Computed values

- AgZnF₃ (Pnma): PBE0@PBE computed minimum direct band gap 4.321 eV